Computed values

MGGAC run on Sr5Ca2 (No. 12), (001) slab, 9.1 Å slab finished: density of states within about 0.2 eV of the Fermi level = 1.099 states/eV per atom
DFT-PBEsol run on Ti2Cu3Si (No. 194), (10-10) slab, 12.6 Å slab finished: density of states within about 0.2 eV of the Fermi level = 0.681 states/eV per atom, spin polarisation near the Fermi level = 12.51 %, largest spin moment on one atom = 0.982 μB
DFT (LDA) run on BaAuGa2, thin (11-20)-oriented layer, approximately 9 Å thick, indexed in the ordered unit cell, with Al on the outermost Ga sites finished: density of states within about 0.2 eV of the Fermi level = 0.564 states/eV per atom
r²SCAN+SOC run on AuAg8 (No. 139), (110) slab, 12.2 Å slab finished: density of states within about 0.2 eV of the Fermi level = 0.288 states/eV per atom